{"compound": "Yb4SO3", "space_group": "Pm-3m, No. 221", "method": "MACE-MPA-0 (machine-learned potential)", "volume per atom [Å³ per atom]": 15.8}
{"compound": "(110) gallium(III) antimonide surface", "system": "6.6 Å film", "experimental value": "ionisation energy = 4.76 eV (single crystal, (110) face, photoelectric threshold)", "method": "HSE06", "IP [eV]": 4.94}